First-principles data

Aluminum at an interstitial site in wurtzite OZn (P6_3mc) (charge state +3, free-carrier scattering neglected, directionally averaged) was studied in r2SCAN + T-matrix and Boltzmann transport (remark: this method missed its lab check on dopants that give free carriers; the defect's scattering is probably a little low; rough, as an atom is too loosely held to be harmonic; its structure depends on the supercell's size), where its defect concentration for a 10% reduction in lattice thermal conductivity at 300 K equals 4e+18 cm^-3 and its defect concentration for a 50% reduction in lattice thermal conductivity at 300 K equals 6e+19 cm^-3.